Computed values

| formula | space group | case | theory | workfunction [eV] | lab value |
|---|---|---|---|---|---|
| cubic NaPtInPb(110) | F-43m | 9.7 Å film | DFT-PBEsol | 3.1 | - |
| white tin (tin) | - | (100) surface, 14.8 Å film | DFT-PBE | 4.1 | work function = 4.4 eV ((100) face) |
| orthorhombic TiIrSi2(010) | Pmc21 | 9.3 Å film | DFT-PBEsol | 4.8 | - |
| trigonal MnTiAsSb(11-20) | P3m1 | 5.6 Å film | DFT-PBE | 4.4 | - |
| monoclinic LiSn(110) | P2/m | 8.1 Å film | DFT (LDA) | 4.0 | - |
| Li | - | (110) film, about 11 Å thick, with Cd for the outermost Li | DFT-PBEsol | 3.9 | - |
| MnP-type rhodium germanide(001) | - | 9.7 Å film | DFT-PBEsol | 4.6 | - |
| tetragonal LaMn2Si2(101) | I4/mmm | 3.7 Å film | BLYP | 4.3 | - |
| hexagonal close-packed germanium(0001) | - | 10.0 Å film | PW91 | 4.6 | Ge (Fd-3m): work function = 4.5 eV (contact potential) |
| tetragonal cobalt distannide (CoSn2) | I4/mcm | (101) surface, 10.2 Å film | DFT-r2SCAN | 4.4 | - |
| cubic Cs2TaCl6(111) | Fm-3m | 6.1 Å film | DFT-PBE | 3.2 | - |
| manganese aluminum germanide (MnAlGe) | - | (100)-oriented film, about 10 Å thick | DFT-PBE | 4.6 | - |
| TiWCP | R3m | (11-20) surface, 9.4 Å film | DFT-PBEsol | 4.4 | - |
| orthorhombic Zr3CN2(001) | Immm | 9.8 Å film | DFT-PBEsol | 2.6 | - |
| rhombohedral Si2CGe(11-20) | R3m | 8.4 Å film | DFT-PBE | 4.4 | - |
| fct iron platinum(101) | - | 4.4 Å film | DFT-PBEsol | 4.9 | - |
| NiAs-type nickel(II) telluride(11-20) | - | 9.9 Å film | DFT-r2SCAN | 4.7 | - |
| body-centered cubic potassium metal(001) | - | 7.8 Å film | WC | 2.1 | K (bcc, Im-3m): work function = 2.3 eV (polycrystal, photoelectric) |
| θ-tantalum mononitride(11-20) | P-6m2 | 5.8 Å film | DFT-PBE | 4.4 | TaN (phase not stated): work function = 4.3 eV (film, approximate, gate metal) |
| W3Mo2 | - | (100) film, about 13 Å thick ({211} on the underlying cubic axes), with Ta for the outermost W | DFT-PBE | 3.8 | - |
| cubic tantalum metal (Ta) | Im-3m | (110) surface, 9.4 Å film | DFT (LDA) | 5.0 | work function = 4.8 eV (bcc, single crystal, (110) face, thermionic emission) |
| CaBi2 | Cmcm | (001) surface, 4.5 Å film | DFT-PBEsol | 3.7 | - |
| cubic thorium dodecaboride (ThB12) | Fm-3m | (001) surface, 11.3 Å film | r2SCAN+SOC | 5.0 | - |
| LaAu | - | (110)-oriented film, about 10 Å thick, with Sc for the outermost La | DFT-PBEsol | 3.5 | - |